DFT results

[r²SCAN] Zr5Si2Sb2 (Cmce): plasma frequency = 1.99 eV, rms Fermi velocity = 2.66 ×10⁵ m/s, resistivity times mean free path = 36.2 ×10⁻¹⁶ Ω m², lowest plasma frequency = 1.75 eV, highest plasma frequency = 2.11 eV, resistivity times mean free path along best axis = 31.3 ×10⁻¹⁶ Ω m²
[r²SCAN] Mg3IrPd2 (Cmmm): plasma frequency = 5.46 eV, rms Fermi velocity = 8.79 ×10⁵ m/s, resistivity times mean free path = 15.5 ×10⁻¹⁶ Ω m², lowest plasma frequency = 5.21 eV, highest plasma frequency = 5.63 eV, resistivity times mean free path along best axis = 14.7 ×10⁻¹⁶ Ω m²
[r²SCAN] Fe2Rh4ZnGa (P4/mmm): plasma frequency = 4.28 eV, rms Fermi velocity = 9.59 ×10⁵ m/s, resistivity times mean free path = 27.4 ×10⁻¹⁶ Ω m², lowest plasma frequency = 4.26 eV, highest plasma frequency = 4.31 eV, resistivity times mean free path along best axis = 27.1 ×10⁻¹⁶ Ω m²
[r²SCAN] Sr4CaMg (C2/c): plasma frequency = 1.98 eV, rms Fermi velocity = 2.62 ×10⁵ m/s, resistivity times mean free path = 35.8 ×10⁻¹⁶ Ω m², lowest plasma frequency = 1.64 eV, highest plasma frequency = 2.36 eV, resistivity times mean free path along best axis = 26.1 ×10⁻¹⁶ Ω m²
[r²SCAN] LaIrSi2 (R-3m): plasma frequency = 3.46 eV, rms Fermi velocity = 5.03 ×10⁵ m/s, resistivity times mean free path = 21.5 ×10⁻¹⁶ Ω m², lowest plasma frequency = 2.79 eV, highest plasma frequency = 3.75 eV, resistivity times mean free path along best axis = 18.8 ×10⁻¹⁶ Ω m²
[r²SCAN] Hf4Pd15In (P4/mmm): plasma frequency = 2.59 eV, rms Fermi velocity = 6.63 ×10⁵ m/s, resistivity times mean free path = 52.9 ×10⁻¹⁶ Ω m², lowest plasma frequency = 2.30 eV, highest plasma frequency = 2.72 eV, resistivity times mean free path along best axis = 44.3 ×10⁻¹⁶ Ω m²
[r²SCAN] Zr2Mn5AlB2 (P4/mbm): plasma frequency = 2.70 eV, rms Fermi velocity = 2.59 ×10⁵ m/s, resistivity times mean free path = 22.5 ×10⁻¹⁶ Ω m², lowest plasma frequency = 1.66 eV, highest plasma frequency = 4.03 eV, resistivity times mean free path along best axis = 11.6 ×10⁻¹⁶ Ω m²
[r²SCAN] SrAg3Au2 (P6/mmm): plasma frequency = 6.64 eV, rms Fermi velocity = 10.5 ×10⁵ m/s, resistivity times mean free path = 12.2 ×10⁻¹⁶ Ω m², lowest plasma frequency = 5.50 eV, highest plasma frequency = 8.48 eV, resistivity times mean free path along best axis = 8.33 ×10⁻¹⁶ Ω m²